Computed values

Task: estimate the DFT-LDA result for the (001) surface of TaV2N [C2/m] (11.3 Å film).
Answer: average DOS within approximately ±0.2 eV of the Fermi level 0.929 states/eV per atom, spin polarization near the Fermi level -14.87 % and largest atomic spin magnetic moment 0.658 μ_B

Q: What does DFT (PBEsol) give for a (112̄0)-oriented surface of Ir₃Si₂ [No. 164] (6.0 Å film)?
A: The surface energy γ is 2.45 J m⁻².

Task: estimate the r2SCAN meta-GGA result for a neutral missing Sn atom in BaCuSn [No. 194] (24-atom cell).
Answer: average DOS within approximately ±0.4 eV of the Fermi level 0.583 states/eV per atom

Q: What does r2SCAN meta-GGA give for the (110) surface of Nb2WMo [F-43m] (9.0 Å film)?
A: The workfunction is 4.53 eV.